Simulation summary

* Mg-Cu-Al compound MgCuAl$_2$ (space group Cmcm, no. 63): DFT-r2SCAN D$_{calc}$ 3.63 g/cm3, formation energy with respect to competing phases -27 meV per atom, E$_{coh}$ per atom 3.39 eV/atom, DOS(E$_F$) 0.27 per eV per atom
* La$_4$Al$_2$O (lanthanum aluminum oxide) (space group I4/mmm, no. 139): DFT-r2SCAN elongation of the Wulff polyhedron 1, flatness of the equilibrium crystal shape 1.25, Wulff area fraction of the main facet family 27 %, area-averaged γ of the equilibrium crystal shape (ECS) 0.77 J/m², energy of formation for a particle 5 nanometres in size -0.872 eV/atom, Wulff crystal sphericity 0.95